Simulation summary

formula & space group & system & method & result \\
\hline
TaMo$_{2}$Be$_{2}$(210) surface & P4/mbm & - & DFT (r2SCAN) & surface energy 3.2 J/m² \\
B33 HfNi & Cmcm & - & DFT (r2SCAN) & bulk modulus 162 GPa \\
Zr$_{3}$Ru & P4/mmm & - & a learned potential, harmonic, on a structure that the potential relaxed and DFT didn't & lowest optical phonon at Γ (negative if imaginary) by a learned potential 112 cm⁻¹; highest phonon at Γ without the LO shift by a learned potential 215 cm⁻¹; lowest phonon among the waves that double the cell (negative if imaginary) by a learned potential 60 cm⁻¹; most imaginary phonon (negative, or 0 if there is none) by a learned potential 0 cm⁻¹; top of the phonon spectrum by a learned potential 228 cm⁻¹; mean phonon frequency by a learned potential 150 cm⁻¹ \\
La2IrCu & P21/m & (101) surface & DFT (r2SCAN) & work function 2.6 eV \\